Simulation summary

| formula | symmetry | theory | result |
|---|---|---|---|
| DyMn12 | I-4m2 | r2SCAN meta-GGA | formation energy per atom 0.0 eV per atom |
| tetragonal Ti2RhPd | P4/mmm, No. 123 | r2SCAN meta-GGA | average spin moment m_s per Ti site including the moments it induces 0.57 μ_B |
| monoclinic Nb2MoO6 | P2/c, No. 13 | r2SCAN+U | C11 203 GPa; C12 133 GPa; C13 131 GPa; C22 369 GPa; C23 160 GPa; C33 350 GPa |
| monoclinic Sr2CaBiO6 | P2_1/c, No. 14 | r2SCAN meta-GGA | V/N 15 Å³/atom |